Simulation summary

crystal	symmetry	functional	remark	Al₃PAs₂–Ga₃PAs₂ mixing energy (Immm endmembers as reference) [meV atom⁻¹]
AlGa5P2As4	C2/m	r²SCAN	doubtful: the cell and its end members may not have kept one structure	5.900